| Formula | Space group | Method | Volume [Å3/atom] |
|---|---|---|---|
| Sr2TiNbO6 | Fm-3m | DFT-PBE | 12.8 |